Computed values

formula, symmetry, case, functional, computed band-gap energy [eV]
Cr3MnFe4Al8Si8H, #1, without spin polarization, r2SCAN meta-GGA, 0.00